Calculated properties

Task: estimate the DFT (r2SCAN) result for Au4TaF5 (space group #11) (non-spin-polarized).
Answer: heat of formation -2.03 eV/atom

Q: What does DFT (r2SCAN) give for Ra6Bi2O11 (space group #1)?
A: The heat of formation is -2.16 eV/atom.

Q: What does r²SCAN+U give for Cu2Cd3O5 (space group #14)?
A: The heat of formation is -1.11 eV/atom.

Task: estimate the DFT (r2SCAN) result for PtIn2Se5 (space group I-4m2).
Answer: heat of formation -0.58 eV/atom

Q: What does DFT (r2SCAN) give for ScCr2Zn (space group #5)?
A: The heat of formation is 0.04 eV/atom.

Q: What does r²SCAN+U give for ErNi2ScO5 (space group #55)?
A: The heat of formation is -2.71 eV/atom.

Task: estimate the DFT (PBEsol) result for Sm2Pt9Al14 (space group #139).
Answer: heat of formation -0.95 eV/atom

Q: What does r²SCAN+rVV10 give for MgBeTe2 (space group #10)?
A: The heat of formation is -0.57 eV/atom.

Task: estimate the DFT (r2SCAN) result for MnFe5 (space group #186).
Answer: heat of formation 0.16 eV/atom

Q: What does DFT (r2SCAN) give for Sr5C2Te (space group #65)?
A: The heat of formation is -0.11 eV/atom.

Task: estimate the DFT (r2SCAN) result for Ba2PI (space group #166).
Answer: heat of formation -1.71 eV/atom

Q: What does r²SCAN+rVV10 give for In4Sb3 (space group R3m)?
A: The heat of formation is -0.10 eV/atom.

Q: What does DFT (r2SCAN) give for GaTi3N4 (space group #6)?
A: The heat of formation is -1.43 eV/atom.

Task: estimate the r²SCAN+rVV10 result for KGa3Te8Cl12 (space group #155).
Answer: heat of formation -1.00 eV/atom

Task: estimate the r²SCAN+rVV10 result for BaIn2Ge2As2 (space group #164).
Answer: heat of formation -0.53 eV/atom

Q: What does hybrid DFT (HSE06) give for alpha-PbO2-type GeO2 (space group Pbcn)?
A: The heat of formation is -1.66 eV/atom.
Experiment gives GeO2 (quartz type, P3121) a formation enthalpy of -131.7 kcal/mol.

Task: estimate the DFT (r2SCAN) result for VRuAs (space group #189).
Answer: heat of formation -0.43 eV/atom

Q: What does hybrid DFT (HSE06) give for Na2Se2O7 (space group #15)?
A: The heat of formation is -1.05 eV/atom.
As measured, Na2Se2O7 (phase not stated) has a formation enthalpy of -1319.2 kJ/mol (single crystal, 298.15 K, from enthalpy of dissolution in water, solution calorimetry).

Task: estimate the DFT (r2SCAN) result for Ca2YP (space group #59).
Answer: heat of formation -0.90 eV/atom

Task: estimate the DFT (r2SCAN) result for Y2CuC (space group #12) (non-spin-polarized).
Answer: heat of formation -0.28 eV/atom

Q: What does DFT (r2SCAN) give for WNiRu (space group #187)?
A: The heat of formation is -0.06 eV/atom.

Q: What does HSEsol give for Fr2AgInCl6 (space group #225)?
A: The heat of formation is -1.52 eV/atom.

Q: What does DFT (r2SCAN) give for Co4Rh5Pt (space group #164)?
A: The heat of formation is 0.01 eV/atom.

Q: What does DFT (r2SCAN) give for Ag2CrSi (space group #129)?
A: The heat of formation is -0.05 eV/atom.

Q: What does DFT (r2SCAN) give for VCu2Zn (space group Pmmm)?
A: The heat of formation is -0.05 eV/atom.

Task: estimate the DFT (r2SCAN) result for La2VN3 (space group #71).
Answer: heat of formation -1.45 eV/atom

Task: estimate the r²SCAN+rVV10 result for Zn2OSe (space group P3).
Answer: heat of formation -1.17 eV/atom

Task: estimate the DFT (r2SCAN) result for Sr2TaP2 (space group #12).
Answer: heat of formation -0.91 eV/atom

Q: What does DFT (r2SCAN) give for K4(CN)2S (space group Pbam)?
A: The heat of formation is -0.64 eV/atom.

Q: What does DFT (r2SCAN) give for Mg2InRuO6 (space group #146)?
A: The heat of formation is -2.02 eV/atom.

Task: estimate the r²SCAN+rVV10 result for dicopper sulfate (Cu2SO4) (space group #70).
Answer: heat of formation -1.00 eV/atom
As measured, it has a formation enthalpy of -748 kJ/mol (298.15 K).

Task: estimate the DFT (r2SCAN) result for Mg2BeO3 (space group C2/c).
Answer: heat of formation -2.84 eV/atom